First-principles data

crystal & symmetry & method & result \\
\hline
rhombohedral Au3Pt2 & No. 166 & r²SCAN & B_0 197 GPa \\
tetragonal C4Si3 & No. 136 & HSE & computed minimum direct band gap 1.96 eV; volumetric mass density 3.04 g cm⁻³; E_hull (compound itself excluded from the hull) 353 meV per atom \\